Calculated properties

Calculations on Rb<sub>2</sub>ZrCl<sub>6</sub> (I4/m) with r²SCAN yield a VRH shear modulus G of 6.48 GPa, a Young's modulus E in the Hill approximation of 16.62 GPa, an elastic stiffness constant C<sub>11</sub> of 24.44 GPa, an elastic stiffness constant C<sub>12</sub> of 6.35 GPa, an elastic stiffness constant C<sub>13</sub> of 9.39 GPa and an elastic stiffness constant C<sub>33</sub> of 16.50 GPa.

With MS-B86bl, we obtain for Ti<sub>2</sub>TaAl<sub>3</sub>(010) surface (Cmmm) (5.9 Å film) (remark: doubtful: it includes the strain energy of another functional's geometry) a γ<sub>surf</sub> of 1.72 J m-2.

Calculations on a tellurium-for-selenium substitution (TeSe) (site 2 of 5) in Zr<sub>2</sub>Sn<sub>2</sub>S<sub>3</sub>Se<sub>5</sub> (P3m1) (1 in 20) with HISS yield a calculated widest gap in the density of states around E<sub>F</sub> of 0.916 eV and a calculated highest occupied to lowest unoccupied eigenvalue gap of 0.916 eV.

Calculations on CuGaOS (P2<sub>1</sub>/c) with PBEsol (remark: without LO-TO splitting) yield an ω<sub>max</sub>(Γ) of 765 cm^-1.

Calculations on Ge<sub>3</sub>Te<sub>4</sub> (R-3m) with HSE06 (remark: doubtful: it includes the strain energy of another functional's geometry) yield a formation energy of -0.01 eV per atom.

With HSE06, we obtain for Ta<sub>2</sub>PtPd<sub>4</sub> (C2/m) (remark: doubtful: it includes the strain energy of another functional's geometry) a formation energy of -0.65 eV per atom.

Calculations on Hf<sub>4</sub>IrAu(110) surface (P4/mmm) (6.8 Å film) with r2SCAN+D3(BJ) yield a work function φ of 3.92 eV.

Calculations on the neutral sulfur vacancy (VS) in SrH<sub>2</sub>S<sub>2</sub> (P-3m1) (45-atom cell, from the pure elements) with vdW-DF-C09 (remark: doubtful: it includes the strain energy of another functional's geometry) yield an energy of formation of 2.24 eV.

Calculations on MnFe<sub>2</sub>Ni<sub>3</sub>(101) surface (P4/mmm) (4.8 Å film) with PBEsol yield a mean nearest-neighbour distance of 2.394 Å, a distance between the top and bottom atomic planes of the slab of 4.041 Å and a minimum distance between any two atoms of 2.382 Å.

With HSE06, we obtain for AgCu<sub>2</sub>AsS<sub>4</sub> (Pmn2<sub>1</sub>) a calculated energy band gap of 1.64 eV.

With r2SCAN+rVV10, we obtain for Al<sub>5</sub>P<sub>3</sub>Sb<sub>2</sub> (Imm2) (remark: doubtful) a CBM effective mass of 0.33 m_e.

With HSE06, we obtain for CaPdBN(100) surface (P4/nmm) (9.3 Å film) a calculated energy band gap of 0.28 eV.